Simulation summary

Formula  Symmetry  Theory  Result
Rb2Cu2USe4  #12  r²SCAN+rVV10  electron effective mass along the b axis 3.9 m₀; electron effective mass in a direction tilted 9 degrees from the a axis 39 m₀
La3PS2  Immm  r²SCAN+rVV10  modulus of elasticity in shear 46.8 GPa; elastic modulus (E) 118 GPa; transverse contraction ratio 0.26; crystal density 5.44 g/cm^3; K 83.8 GPa; elastic anisotropy index Aᵁ 1.5